| Compound | Case | Theory | O-Si distance in the transition state (breaking bond) [Å] | Magnitude of the transition state's imaginary frequency (rigid slab) [cm-1] | Net Bader charge on the adsorbate in the transition state [e] | Zero-point correction to the forward barrier [eV] |
|---|---|---|---|---|---|---|
| the reaction SiHOC(CH3)(CHC(CH3)(O))* → acac* + SiH* on Pt(111) | acac: acetylacetonate | rev-vdW-DF2 | 2.46 | 55 | 1.26 | -0.05 |